Simulation summary

formula & symmetry & system & functional & remark & result & expt. \\
\hline
MnOs2B2 & P4/mbm, No. 127 & - & r2SCAN & - & calculated density 14.37 g/cm3; energy relative to the most stable decomposition products 225 meV atom⁻¹; cohesive energy per atom 6.44 eV atom⁻¹; electronic DOS g(E_F) 0.39 per eV per atom & - \\
CsFeO2 & P6_3mc, No. 186 & element: Fe & r2SCAN & - & maximum isomer shift difference Δδ between ⁵⁷Fe sites 0.02 mm/s; ⁵⁷Fe Mössbauer quadrupole splitting ΔE_Q 0.37 mm/s & - \\
FeOBr & Pmmn, No. 59 & - & r2SCAN & - & heat of formation -1.24 eV atom⁻¹ & - \\
Na4CrSeCl3 & P4/nmm, No. 129 & - & r2SCAN & - & heat of formation -1.63 eV atom⁻¹ & - \\
LiZrIrSn & F-43m, No. 216 & temperature: 300, doping: 20 & a constant relaxation time in r²SCAN with spin-orbit coupling & - & CRTA Seebeck coefficient α at an n-type carrier density of 10²⁰ cm⁻³ and 300 K -349 uV/K; CRTA Seebeck coefficient α at a p-type carrier density of 10²⁰ cm⁻³ and 300 K 235 uV/K & - \\
LaMn6O12 & R-3, No. 148 & - & r²SCAN+U & - & heat of formation -2.13 eV atom⁻¹ & - \\
Mn7O8(AsO4) & F-43m & - & r²SCAN+U & - & net spin moment 1.50 μ_B/atom & - \\
KCuTe2 & Cccm & - & r2SCAN & - & calculated density 5.07 g/cm3; energy relative to the most stable decomposition products 52 meV atom⁻¹; cohesive energy per atom 2.86 eV atom⁻¹ & - \\
Ba5IrPb2 & Fmmm & - & r2SCAN & - & net spin moment 0.00 μ_B/atom & - \\
SrGe2Br6 & R3, No. 146 & - & rev-vdW-DF2 & - & calculated smallest direct bandgap minus fundamental bandgap of an isolated layer 0.10 eV; isolated-layer ionization energy IE (work function if metallic) 6.33 eV; vacuum potential step across an isolated monolayer 1.42 eV; calculated bulk-to-monolayer band-gap widening 0.90 eV; net sheet magnetisation of a free-standing layer 0 μB per nm² & - \\
SrCaF4 & P4/mmm & - & r2SCAN & - & heat of formation -4.23 eV atom⁻¹ & - \\
KPd2SiTe4 & I-42m, No. 121 & - & r2SCAN & - & incompressibility 41 GPa & - \\
LiScSiO4 & I-4, No. 82 & - & r2SCAN & - & net spin moment 0.00 μ_B/atom & - \\
CdCrSe2 & Cm, No. 8 & - & r2SCAN & the magnetic order is undecided & net spin moment 1.00 μ_B/atom & - \\
rhombohedral BiAlO3 & R3c, No. 161 & - & r2SCAN & - & calculated density 8.47 g/cm3; energy relative to the most stable decomposition products 53 meV atom⁻¹; cohesive energy per atom 5.14 eV atom⁻¹ & density 8.201 g/cm³ (perovskite, from unit-cell volume) \\
Cs2H17 & P3, No. 143 & - & HSE06 & - & calculated E_gap 3.66 eV & - \\